Calculated properties

According to DFT (r2SCAN), Ag4PrGe in R3m, #160 has a mass density of 8.89 g/cm³, a decomposition energy ΔEd (compound minus competing phases) of 205 meV atom⁻¹ and a DOS(EF) of 0.79 per eV per atom.

According to DFT (r2SCAN), Al2NiLa in Cmcm, #63 has a mass density of 5.26 g/cm³, a decomposition energy ΔEd (compound minus competing phases) of -4 meV atom⁻¹, a cohesive energy of 4.55 eV/atom and a DOS(EF) of 0.51 per eV per atom.

At the DFT (r2SCAN) level, Hf6Sc2Lu in R3m, #160 shows a mass density of 10.50 g/cm³, a decomposition energy ΔEd (compound minus competing phases) of 39 meV atom⁻¹, a cohesive energy of 5.58 eV/atom and a DOS(EF) of 0.90 per eV per atom.

When RbClO4 (Pnma) is measured, the density is 3.04 g/cm³ (298 K). At the DFT (PBE) level, rubidium perchlorate (RbClO4) in F-43m, #216 shows a mass density of 2.23 g/cm³, a decomposition energy ΔEd (compound minus competing phases) of 96 meV atom⁻¹ and a cohesive energy of 3.02 eV/atom.

In the lab, SiAs (C2/m) shows a density of 3.76 g/cm³. According to DFT (r2SCAN), silicon arsenide (SiAs) in P-3m1, #164 has a mass density of 3.55 g/cm³, a decomposition energy ΔEd (compound minus competing phases) of 20 meV atom⁻¹ and a cohesive energy of 3.87 eV/atom.

At the r²SCAN+rVV10 level, TaSiCl8 in Pm, #6 shows a mass density of 3.13 g/cm³, a decomposition energy ΔEd (compound minus competing phases) of 14 meV atom⁻¹ and a cohesive energy of 3.92 eV/atom.

At the r²SCAN+rVV10 level, HSi2O3Cl in P3, #143 shows a mass density of 1.87 g/cm³, a decomposition energy ΔEd (compound minus competing phases) of 37 meV atom⁻¹ and a cohesive energy of 5.29 eV/atom.

According to DFT (r2SCAN), Ta5Ge3B in P63/mcm, #193 has a mass density of 13.82 g/cm³, a decomposition energy ΔEd (compound minus competing phases) of 12 meV atom⁻¹, a cohesive energy of 6.90 eV/atom and a DOS(EF) of 0.43 per eV per atom.